* Ru2TaSi in I4/mmm, #139: r²SCAN largest principal plasma frequency 6.85 eV